DFT results

TiTa2S6 (space group C2/m) by r2SCAN+rVV10 → resistivity times mean free path along worst axis 136 ×10⁻¹⁶ Ω m²